Q: What does HSE06 give for platinum incorporated on the titanium sublattice in Cu3Au-type TiIr3 (1 in every 8 substituted)?
A: The substitution energy is 4.31 eV.

Task: estimate the PBEsol result for niobium incorporated on the vanadium sublattice (site 1 of 3) in trigonal V5Mo (space group P-3m1, no. 164) (1 in every 30 substituted).
Answer: substitution energy 0.28 eV

Q: What does HSE06 give for indium incorporated on the gold sublattice (site 3 of 3) in orthorhombic Sr2Au4Ga3Al (space group C222, no. 21) (1 in every 12 substituted)?
A: The substitution energy is 0.81 eV.

Task: estimate the r²SCAN+rVV10+SOC result for germanium incorporated on the phosphorus sublattice (next to 4 Ga) in orthorhombic InGa2P2Sb (space group Imm2, no. 44) (1 in every 10 substituted) (remark: doubtful: it includes the strain energy of another functional's geometry).
Answer: substitution energy 0.90 eV

Q: What does vdW-DF2 give for carbon incorporated on the nitrogen sublattice (site 2 of 8) in monoclinic Zn3In2Ge3N8 (space group Pm, no. 6) (1 in every 16 substituted) (remark: doubtful: it includes the strain energy of another functional's geometry)?
A: The substitution energy is 1.93 eV.

Q: What does PBEsol give for sulfur incorporated on the arsenic sublattice in trigonal In2Ga4As3Sb3 (space group P31m, no. 157) (1 in every 9 substituted) (remark: doubtful)?
A: The substitution energy is -0.10 eV.

Task: estimate the r2SCAN result for Sr substituting for Ca in BaCaAu2 (space group P4/mmm) (1 in 8).
Answer: substitution energy 0.12 eV

Task: estimate the PBEsol result for chromium incorporated on the niobium sublattice in hexagonal Nb2Cu3Si (space group P63/mmc, no. 194) (1 in every 12 substituted).
Answer: substitution energy 0.89 eV

Task: estimate the PBEsol result for titanium incorporated on the niobium sublattice in monoclinic TaNbWCo9 (space group C2, no. 5) (1 in every 4 substituted) (remark: doubtful: it relaxed to a cell whose proportions differ from the given one's by over 8%).
Answer: substitution energy -0.51 eV

Q: What does rVV10 give for calcium incorporated on the thallium sublattice (4-fold site) in monoclinic Tl4ZrS4 (space group C2/m, no. 12) (1 in every 12 substituted)?
A: The substitution energy is -1.82 eV.

Q: What does HSE06 give for molybdenum incorporated on the tantalum sublattice (3-fold site) in hexagonal Ta3AlC2 (space group P63/mmc, no. 194) (1 in every 24 substituted)?
A: The substitution energy is 1.06 eV.

Task: estimate the HSE06 result for Bi substituting for Y (next to 5 P and 1 Se) in Y4P3Se (space group I4/mmm) (1 in 16).
Answer: substitution energy 4.70 eV

Q: What does r2SCAN give for iridium incorporated on the germanium sublattice in hexagonal Ti5Ge3 (space group P63/mcm, no. 193) (1 in every 12 substituted)?
A: The substitution energy is 0.51 eV.

Task: estimate the HSE06 result for molybdenum incorporated on the niobium sublattice (site 3 of 5) in tetragonal Nb14VSn (space group P4/mmm, no. 123) (1 in every 28 substituted) (remark: doubtful: it includes the strain energy of another functional's geometry).
Answer: substitution energy -0.11 eV

Task: estimate the r2SCAN result for selenium incorporated on the tungsten sublattice in monoclinic WAlO4 (space group C2/m, no. 12) (1 in every 6 substituted).
Answer: substitution energy 5.99 eV

Task: estimate the PET-OMAD-S (machine-learned potential) result for boron incorporated on the silicon sublattice in tetragonal BeAg2SiS4 (space group I-4, no. 82) (1 in every 5 substituted).
Answer: substitution energy 1.15 eV

Task: estimate the SevenNet-0 (machine-learned potential) result for bismuth incorporated on the niobium sublattice in hexagonal NbAu2 (space group P6/mmm, no. 191) (1 in every 9 substituted).
Answer: substitution energy 1.55 eV

Task: estimate the mBEEF result for sulfur incorporated on the selenium sublattice (next to 3 Ca and 3 La) in trigonal Ca2LaSe3 (space group P-3m1, no. 164) (1 in every 12 substituted) (remark: doubtful: it includes the strain energy of another functional's geometry).
Answer: substitution energy -0.36 eV

Q: What does PBEsol give for Zn substituting for Ir (next to 1 Cr and 11 Ir) in CrIr8 (space group I4/mmm) (1 in 24)?
A: The substitution energy is 0.47 eV.

Task: estimate the r2SCAN result for gallium incorporated on the bismuth sublattice in tetragonal Y2BiO2 (space group I4/mmm, no. 139) (1 in every 5 substituted).
Answer: substitution energy 1.58 eV

Q: What does LDA give for iodine incorporated on the sulfur sublattice (next to 1 Cd and 3 Mg) in trigonal MgCd2S2Te (space group P3m1, no. 156) (1 in every 18 substituted) (remark: doubtful: it includes the strain energy of another functional's geometry)?
A: The substitution energy is 1.11 eV.

Task: estimate the HSE06 result for gallium incorporated on the palladium sublattice (11-fold site) in trigonal Pd2Ge (space group P31m, no. 157) (1 in every 18 substituted).
Answer: substitution energy 0.96 eV

Task: estimate the r²SCAN+rVV10 result for lead incorporated on the tin sublattice in rhombohedral Sc3BSn (space group R-3m, no. 166) (1 in every 7 substituted).
Answer: substitution energy 0.32 eV

Task: estimate the r²SCAN+SOC result for silver incorporated on the copper sublattice (next to 4 Cu, 4 Mg and 4 Pd) in orthorhombic Mg2Pd3Cu3 (space group Pmmm, no. 47) (1 in every 12 substituted) (remark: doubtful: it includes the strain energy of another functional's geometry).
Answer: substitution energy -0.06 eV

Q: What does HSE06 give for phosphorus incorporated on the carbon sublattice in trigonal CV2 (space group P-3m1, no. 164) (1 in every 9 substituted) (remark: doubtful: it includes the strain energy of another functional's geometry)?
A: The substitution energy is 1.94 eV.

Q: What does r²SCAN-L give for silver incorporated on the palladium sublattice in tetragonal La2Pd2In (space group P4/mbm, no. 127) (1 in every 12 substituted) (remark: doubtful: it includes the strain energy of another functional's geometry)?
A: The substitution energy is 1.11 eV.

Task: estimate the r²SCAN+rVV10 result for germanium incorporated on the gallium sublattice (site 2 of 2) in orthorhombic ordered In0.5Ga0.5Se (space group Pmm2, no. 25) (1 in every 8 substituted) (remark: doubtful: it includes the strain energy of another functional's geometry).
Answer: substitution energy 1.73 eV

Task: estimate the r²SCAN+SOC result for nitrogen incorporated on the carbon sublattice (site 6 of 7) in monoclinic Hf3Ta4C7 (space group Cm, no. 8) (1 in every 21 substituted) (remark: doubtful: it includes the strain energy of another functional's geometry).
Answer: substitution energy -1.25 eV

Q: What does r2SCAN give for rubidium incorporated on the strontium sublattice in cubic Sr2AlNbO6 (space group Fm-3m, no. 225) (1 in every 8 substituted)?
A: The substitution energy is 5.30 eV.

Q: What does optB88-vdW give for lutetium incorporated on the lanthanum sublattice in cubic La2Sn2O7 (space group Fd-3m, no. 227) (1 in every 8 substituted) (remark: doubtful: it includes the strain energy of another functional's geometry)?
A: The substitution energy is 0.35 eV.

Q: What does HSE06 give for germanium incorporated on the phosphorus sublattice (next to 4 Al) in trigonal In3Al3P2As4 (space group P3m1, no. 156) (1 in every 6 substituted) (remark: doubtful: it includes the strain energy of another functional's geometry)?
A: The substitution energy is 2.21 eV.

Q: What does PBEsol give for zinc incorporated on the silicon sublattice (next to 1 Ir, 1 Si and 7 Y) in monoclinic Y2IrSi2 (space group C2/m, no. 12) (1 in every 12 substituted)?
A: The substitution energy is 1.25 eV.